DFT results

r²SCAN gives tetragonal LaAuAs2 [P4/nmm, #129] a volume of 23 A^3/atom.
r²SCAN predicts that orthorhombic Hf3FeRh2GaAl2 [Imm2, #44] has a volume of 16 A^3/atom.
r2SCAN+U predicts that trigonal Mn11Ta4O21 [P-3c1, #165] has a volume of 12 A^3/atom.
r²SCAN predicts that hexagonal GdCdGa [P-62m, #189] has a volume of 22 A^3/atom.
r²SCAN predicts that Ba8Pt4Ag [Cm] has a volume of 44 A^3/atom.
r2SCAN+rVV10 gives Ac2SI2 [R-3m] a volume of 37 A^3/atom.
r²SCAN gives orthorhombic SrScSn [Pnma, #62] a volume of 31 A^3/atom.
r²SCAN gives Na4Ga3Ge3O12(BH4) sodalite a volume of 14 A^3/atom.
r²SCAN gives cubic Mn4Ir7Ge6 [Im-3m, #229] a volume of 15 A^3/atom.
r²SCAN gives orthorhombic ErZn2 [Imma, #74] a volume of 19 A^3/atom.
r2SCAN+U gives Cs2UF6 [Immm] a volume of 21 A^3/atom.
r²SCAN gives tetragonal V2Au3 [P4/nmm, #129] a volume of 16 A^3/atom.
r²SCAN predicts that tetragonal Sc3ZrZn2 [P4/mmm, #123] has a volume of 20 A^3/atom.
r2SCAN+rVV10 predicts that orthorhombic BaCd2S3 [Cmc2_1, #36] has a volume of 29 A^3/atom.
r²SCAN predicts that Sr2Mn2Ni15 [R-3m] has a volume of 13 A^3/atom.
r²SCAN predicts that tetragonal V3CoNi2 [P4/mmm, #123] has a volume of 12 A^3/atom.